First-principles data

* Al₂GaNP₂ (space group P3m1), (112̄0)-oriented surface, 5.5 Å thick layer: PBE+D4 conduction band minimum below the vacuum level 4.7 eV